Computed values

HfZrCu(0 0 1) slab (C2/m, No. 12) | DFT (r2SCAN) | surface energy: 2.11 J m-2
Ru3OsSi4 (R-3m), (10-14) surface | DFT (r2SCAN) | surface energy: 1.92 J m-2
RuAsSe (P21), (100) surface | r2SCAN+rVV10 | surface energy: 1.20 J m-2
NaTi3W2Fe2Co3As6(0001) slab (P3m1, No. 156), spin polarization neglected | DFT (r2SCAN) | surface energy: 0.56 J m-2
BeGeN2(1 1 1) slab (I-42d, No. 122) | r2SCAN+rVV10 (remark: may be polar) | surface energy: 3.12 J m-2
LaHg3P3(0001) slab (P63/mmc, No. 194) | DFT (r2SCAN) | surface energy: 0.44 J m-2
NaCd2InS4(0 0 1) slab (I-42m, No. 121) | DFT (r2SCAN) | surface energy: 0.56 J m-2
lanthanum metaborate(10-10) slab (R3, No. 146) | DFT (r2SCAN) | surface energy: 1.20 J m-2